1. zirconium platinum boride ZrPt₃B in Pm-3m: optB88-vdW lowest optical phonon at the zone centre (negative if imaginary) -117.0 cm⁻¹
2. intermetallic Fe₂Co in P-3m1: PET-OMat-S (machine-learned potential) lowest optical phonon at the zone centre (negative if imaginary) 190.6 cm⁻¹
3. intermetallic Ni₅AuSn₆ in R-3, P = 8 GPa: PET-OMat-S (machine-learned potential) lowest optical phonon at the zone centre (negative if imaginary) 67.95 cm⁻¹
4. NaBa₄CuC₂O₁₀ in I-42m, P = 3 GPa: DFT (r2SCAN) lowest optical phonon at the zone centre (negative if imaginary) 39.50 cm⁻¹, mean electronic relative permittivity 3.549, long-wavelength refractive index (mean over directions) 1.884, birefringence (extraordinary less ordinary index) -0.064
5. chalcopyrite CuAlTe₂: MACE-MPA-0+D3(BJ) (machine-learned potential) lowest optical phonon at the zone centre (negative if imaginary) 53.74 cm⁻¹
6. NaLiBe2Bi2 in P-3m1: DFT (r2SCAN) lowest optical phonon at the zone centre (negative if imaginary) 29.88 cm⁻¹
7. HgCN₂ in R-3m: PET-OMAD-S (machine-learned potential) lowest optical phonon at the zone centre (negative if imaginary) 81.44 cm⁻¹
8. L10 CoPt in P4/mmm: DFT (r2SCAN) lowest optical phonon at the zone centre (negative if imaginary) 156.3 cm⁻¹
9. SnZr3CGe3 in P3m1: PET-OMAD-S (machine-learned potential) lowest optical phonon at the zone centre (negative if imaginary) -78.98 cm⁻¹
10. Cd3Hg2S2Te3 in Imm2: DFT (r2SCAN) lowest optical phonon at the zone centre (negative if imaginary) 20.66 cm⁻¹
11. cesium copper lead fluoride Cs₂CuPbF₆ in Fm-3m: SevenNet-l3i5 (machine-learned potential) lowest optical phonon at the zone centre (negative if imaginary) 65.05 cm⁻¹
12. intermetallic La₅YAu₄Li₂ in I4mm: MACE-MPA-0 (machine-learned potential) lowest optical phonon at the zone centre (negative if imaginary) 19.22 cm⁻¹
13. Hf₂SiN₄ in P-3m1: SevenNet-0 (machine-learned potential) lowest optical phonon at the zone centre (negative if imaginary) -26.49 cm⁻¹
14. sodium gold phosphide NaAuP₂ in Cm: MACE-MPA-0 (machine-learned potential) lowest optical phonon at the zone centre (negative if imaginary) 91.38 cm⁻¹
15. intermetallic Ni₃In₂Sn in P6/mmm: MACE-MPA-0 (machine-learned potential) lowest optical phonon at the zone centre (negative if imaginary) 77.89 cm⁻¹
16. intermetallic WRh₂Ni in I4/mmm: DFT (PBEsol) lowest optical phonon at the zone centre (negative if imaginary) 150.6 cm⁻¹
17. CdInNO in Pmc2₁, lattice parameters set to ZnInNO values: SevenNet-l3i5 (machine-learned potential) lowest optical phonon at the zone centre (negative if imaginary) 34.69 cm⁻¹
18. intermetallic TiCu₂Al in Fm-3m: HISS lowest optical phonon at the zone centre (negative if imaginary) 150.3 cm⁻¹
19. AuCrO2 in P63/mmc: DFT (r2SCAN) (remark: not the ground state) lowest optical phonon at the zone centre (negative if imaginary) 55.21 cm⁻¹
20. BaSrTa₂N₂Se₄ in I4mm: DFT (PBEsol) lowest optical phonon at the zone centre (negative if imaginary) -52.00 cm⁻¹
21. ordered MnSe₀.₁₂₅Te₀.₈₇₅ in P3m1: PET-OMat-S (machine-learned potential) (remark: not the ground state) lowest optical phonon at the zone centre (negative if imaginary) 16.33 cm⁻¹
22. ordered Cd₀.₆Zn₀.₄Te in Imm2: PET-OMat-S+D3(BJ) (machine-learned potential) lowest optical phonon at the zone centre (negative if imaginary) 26.19 cm⁻¹, mean lattice thermal conductivity at 300 K 3.278 W/(m K), mean lattice thermal conductivity at 300 K with a single isotope of each element 3.322 W/(m K)
23. AgCu₂AsSe₄ in I-42m: MACE-MPA-0 (machine-learned potential) lowest optical phonon at the zone centre (negative if imaginary) 38.47 cm⁻¹
24. intermetallic NiCu₂ in C2/m: DFT (r2SCAN) lowest optical phonon at the zone centre (negative if imaginary) 156.1 cm⁻¹